DFT results

| compound | symmetry | case | method | remark | result |
|---|---|---|---|---|---|
| orthorhombic ordered Cd$_{0.8}$Zn$_{0.2}$S$_{0.2}$Te$_{0.8}$ (100) | Imm2 | 8.9 Å thick film | DFT (PBEsol) | doubtful: the cells may differ in a second way, such as a distortion that only some of them made, so their differences needn't come from the stated change | slab thickness between the outermost nuclei 8.081 Å |
| CsHSe | P21/m | (010) surface, 11.1 Å film | hybrid DFT (HSE06) | - | slab thickness between the outermost nuclei 9.075 Å; smallest interatomic separation 1.469 Å |
| K2CuIrH6 | P-3m1 | (11-20) surface, 8.4 Å film | hybrid DFT (HSE06) | - | slab thickness between the outermost nuclei 7.990 Å; smallest interatomic separation 1.663 Å |
| YZrHCl | R3m | (11-20) surface, 7.0 Å film | DFT (PBEsol) | - | slab thickness between the outermost nuclei 5.715 Å; smallest interatomic separation 2.002 Å |
| FrAsH | C2/m | (010) surface, 8.6 Å film | DFT (r2SCAN) | - | slab thickness between the outermost nuclei 5.898 Å; smallest interatomic separation 1.540 Å |
| monoclinic RbBr$_{2}$Cl (010) | Cm | 7.7 Å thick film | DFT (PBEsol) | doubtful | slab thickness between the outermost nuclei 4.779 Å |
| monoclinic AcHO$_{2}$ (100) | P2$_{1}$/m | 4.3 Å thick film | hybrid DFT (HSE06) | - | slab thickness between the outermost nuclei 4.103 Å; smallest interatomic separation 0.959 Å |
| CaZnSbH | R3m | (11-20) surface, 4.3 Å film | hybrid DFT (HSE06) | - | slab thickness between the outermost nuclei 2.916 Å; smallest interatomic separation 1.683 Å |
| K2NaIrH6 | Fm-3m | (110) surface, 5.7 Å film | hybrid DFT (HSE06) | - | slab thickness between the outermost nuclei 4.803 Å; smallest interatomic separation 1.641 Å |
| fcc neptunium dihydride (111) | - | 14.8 Å thick film | DFT (PBEsol) | not the ground state | slab thickness between the outermost nuclei 13.62 Å; smallest interatomic separation 2.179 Å |
| tetragonal titanium copper hydride (Ti$_{2}$CuH$_{2}$) | I4/mmm | (100) surface, 7.8 Å thick film | DFT (r2SCAN) | - | slab thickness between the outermost nuclei 6.733 Å; smallest interatomic separation 1.834 Å |
| hexagonal Mn-Rh compound Mn$_{5}$Rh (10$\bar{1}$0) | P$\bar{6}$2m | 3.8 Å thick film | DFT (PBEsol) | doubtful: the cells may differ in a second way, such as a distortion that only some of them made, so their differences needn't come from the stated change | slab thickness between the outermost nuclei 3.027 Å |
| tetragonal cesium potassium palladium hydride (CsKPdH$_{2}$) | I4mm | (110) surface, 12.0 Å thick film | hybrid DFT (HSE06) | - | slab thickness between the outermost nuclei 9.940 Å; smallest interatomic separation 1.684 Å |
| rhombohedral CaZnAsH (11$\bar{2}$0) | R$\bar{3}$m | 6.1 Å thick film | hybrid DFT (HSE06) | - | slab thickness between the outermost nuclei 4.463 Å; smallest interatomic separation 1.667 Å |
| NdH2O2Cl | P2_1/m | (010)-oriented surface, 5.7 Å thin film | DFT (PBEsol) | - | slab thickness between the outermost nuclei 4.935 Å; smallest interatomic separation 0.977 Å |
| tetragonal Ni-Ag-Al compound NiAg$_{2}$Al$_{4}$ (100) | I4mm | 7.1 Å thick film | DFT (PBEsol) | doubtful: the cells may differ in a second way, such as a distortion that only some of them made, so their differences needn't come from the stated change | slab thickness between the outermost nuclei 6.542 Å |
| monoclinic YHOSe (100) | P2$_{1}$/m | 5.1 Å thick film | hybrid DFT (HSE06) | - | slab thickness between the outermost nuclei 3.623 Å; smallest interatomic separation 0.965 Å |
| CrRu3 | Imm2 | (100) surface, 8.0 Å film | DFT (r2SCAN) | doubtful: a missing or small moment may come from starting with too little spin, or none | slab thickness between the outermost nuclei 6.608 Å; smallest interatomic separation 2.261 Å |
| trigonal sodium lithium cobalt hydride (Na$_{2}$LiCoH$_{6}$) | P$\bar{3}$m1 | (11$\bar{2}$0) surface, 10.0 Å thick film | hybrid DFT (HSE06) | - | slab thickness between the outermost nuclei 9.486 Å; smallest interatomic separation 1.537 Å |
| orthorhombic Li$_{2}$SrAsH (100) | Cmcm | 4.2 Å thick film | hybrid DFT (HSE06) | - | slab thickness between the outermost nuclei 2.131 Å; smallest interatomic separation 1.824 Å |
| orthorhombic H$_{2}$MnOCl$_{2}$ (100) | Pnma | 8.9 Å thick film | hybrid DFT (HSE06) | - | slab thickness between the outermost nuclei 8.774 Å; smallest interatomic separation 0.957 Å |
| tetragonal beryllium hydride (BeH$_{2}$) | I$\bar{4}$2d | (110) surface, 8.3 Å thick film | hybrid DFT (HSE06) | - | slab thickness between the outermost nuclei 7.868 Å; smallest interatomic separation 1.345 Å |
| rhombohedral lithium magnesium hydride (LiMgH$_{3}$) | R$\bar{3}$ | (11$\bar{2}$0) surface, 5.0 Å thick film | hybrid DFT (HSE06) | - | slab thickness between the outermost nuclei 4.202 Å; smallest interatomic separation 1.823 Å |
| tetragonal SrH$_{4}$N$_{2}$ (001) | I4$_{1}$/amd | 13.6 Å thick film | hybrid DFT (HSE06) | - | slab thickness between the outermost nuclei 12.13 Å; smallest interatomic separation 1.020 Å |
| Rb2PdH2 | I4/mmm | (001) surface, 12.7 Å film | DFT (r2SCAN) | - | slab thickness between the outermost nuclei 9.862 Å; smallest interatomic separation 1.690 Å |
| B2 ScAu (110) | - | 14.2 Å thick film | DFT (r2SCAN) | - | slab thickness between the outermost nuclei 12.12 Å |
| CaHSBr | P63mc | (11-20) surface, 4.3 Å film | hybrid DFT (HSE06) | - | slab thickness between the outermost nuclei 2.663 Å; smallest interatomic separation 1.349 Å |
| tetragonal cerium cobalt antimonide (CeCoSb$_{2}$) | P4/nmm | (101) surface, 7.8 Å thick film | DFT (PBEsol) | - | slab thickness between the outermost nuclei 7.325 Å |
| hexagonal KHBr$_{2}$ (11$\bar{2}$0) | P6$_{3}$/mmc | 7.7 Å thick film | hybrid DFT (HSE06) | - | slab thickness between the outermost nuclei 5.103 Å; smallest interatomic separation 1.688 Å |
| trigonal barium magnesium iron hydride (BaMg$_{2}$FeH$_{8}$) | P$\bar{3}$m1 | (10$\bar{1}$0) surface, 11.7 Å thick film | hybrid DFT (HSE06) | - | slab thickness between the outermost nuclei 10.61 Å; smallest interatomic separation 1.568 Å |
| hexagonal YH$_{2}$Cl (11$\bar{2}$0) | P6/mmm | 15.2 Å thick film | DFT (r2SCAN) | - | slab thickness between the outermost nuclei 14.19 Å; smallest interatomic separation 2.067 Å |
| rhombohedral barium titanium hydride (BaTiH$_{4}$) | R$\bar{3}$m | (11$\bar{2}$0) surface, 3.4 Å thick film | DFT (r2SCAN) | - | slab thickness between the outermost nuclei 2.587 Å; smallest interatomic separation 1.905 Å |